Calculated properties

W3Mo (C2/m) | r²SCAN | unit-cell edge length a: 10.48 Å | cell parameter along the b axis: 8.956 Å | c lattice constant: 2.742 Å
IrCoGeO6 (P-31m) | r²SCAN | D_calc: 8.222 g/cc | mean nearest-neighbor separation: 1.916 Å | unit-cell edge length a: 4.807 Å | c lattice constant: 8.473 Å | mean Ge–neighbor distance (6 nearest neighbors): 1.925 Å
NbAl2W12 (I4/m) | HSE06 | formation energy: 0.0 eV/atom
Pt8In (I4/mmm), (100) surface plane, slab thickness = 16.8 Å | r2SCAN+SOC (remark: doubtful: it includes the strain energy of another functional's geometry) | surface energy σ: 2.1 J m-2
Zr2TiV3N8 (Cm) | PBEsol | density of states within about 0.4 eV of the Fermi energy: 0.445 states/eV per atom
CrMo2CN2 (P-6m2) | PET-OMat-S (machine-learned potential) (remark: without LO-TO splitting) | highest-frequency Γ mode without LO–TO splitting: 642 cm^-1
La5YC3Se3 (Cm) | HSE06 (remark: doubtful) | directionally averaged hole effective mass (harmonic mean): 0.782 m₀
α-CuInSe2, point defect Sb_Se, 1 in every 16 substituted | r²SCAN | substitution energy E_sub: 1.5 eV
Ba2SrO3 (Immm) | r2SCAN+D3(BJ) | static dielectric constant κ: 37
CaY2O2 (I4/mmm) | PBEsol | density of states within about 0.2 eV of the Fermi energy: 0.657 states/eV per atom
LuB2C2 (P4/mbm) | r²SCAN | density of states within about 0.4 eV of the Fermi energy: 0.152 states/eV per atom
Zr3InB (Pm-3m) | OFR2 (remark: doubtful: it includes the strain energy of another functional's geometry) | formation energy: -0.5 eV/atom
SrBiO2Br (P21/m), (010) surface, 6.4 Å film | r²SCAN (remark: doubtful: the cell's symmetry or starting geometry may have kept it from a lower structure) | valence band maximum below the vacuum level: 5.4 eV
Rh10SiGe5 (Pm) | r²SCAN | density of states within about 0.4 eV of the Fermi energy: 0.497 states/eV per atom | energy relative to the composition-weighted average of Rh5Si3 and Rh5Ge3 in their Pbam forms: 5.154 meV atom⁻¹
Sc3Zn2In (P4/mmm), Mg substituting for In, 11.1% Mg | r2SCAN+D3(BJ) | density of states within about 0.4 eV of the Fermi energy: 0.654 states/eV per atom
Zr2NbPt9 (P4/mmm), point defect Nb_Zr^0, 24-atom supercell | HSE06 | density of states within about 0.4 eV of the Fermi energy: 0.612 states/eV per atom
Ti3V2C5 (C2/m), (010) surface plane, slab thickness = 6.3 Å | PBEsol | WF: 4.2 eV
Ti3Mo2Al (P4/mmm), (101) surface plane, slab thickness = 12.1 Å | HSE06 | calculated E_gap: 0.0 eV
Pt2B (P63/mmc), point defect Ag_Pt, 1 in every 16 substituted | LDA (remark: doubtful: it includes the strain energy of another functional's geometry) | substitution energy E_sub: 0.7 eV
HfTiSe2Te2 (P3m1), point defect Bi_Te (site 2 of 4), 1 in every 12 substituted | r2SCAN+D3(BJ) | substitution energy E_sub: 1.3 eV
HfGa2 (Cmmm) | r²SCAN | density of states within about 0.4 eV of the Fermi energy: 0.316 states/eV per atom
Ga3N2As (P63mc), point defect V_Ga^0 (next to 4 N), 48-atom supercell, elemental reference states | GAM (remark: doubtful) | E_f: 1.8 eV
Zr4Ta2SiC4 (C2/m) | MACE-MPA-0 (machine-learned potential) | isotropic shear modulus μ (Hill approximation): 101.8 GPa | Young's modulus E in the Hill approximation: 258.3 GPa | maximum zone-centre vibrational frequency of the computational cell: 565.9 cm^-1 | energy relative to the composition-weighted average of Zr4Ta2C5 and Zr4Ta2Si5 in their C2/m forms: 172.6 meV atom⁻¹ | Poisson's ratio ν_H in the Hill approximation: 0.269 | longitudinal acoustic velocity (polycrystalline average): 6.199 km s⁻¹
Al6AsP5 (R3) | PBEsol | threshold energy for strong absorption (10 per micrometer): 3.100 eV | optical reflectivity at a wavelength of 589 nm: 30.09 % | optical constant n at 589 nm: 3.430 | imaginary refractive index (589 nm): 0.000 | imaginary refractive index (193 nm): 2.702